We ran HSE06 on a defect pair of Au at a substitutional site and S at a substitutional site in diamond cubic Si (Fd$\bar{3}$m) (energetically preferred configuration in each charge state) (remark: a charge isn't stable at this strain) and found that its (0/-1) transition level above the valence band maximum under -2% biaxial (001) in-plane strain, for the lowest-energy orientation is 0.964 eV and its (0/-1) transition level above the valence band maximum under +2% biaxial (001) in-plane strain, for the lowest-energy orientation is 0.916 eV.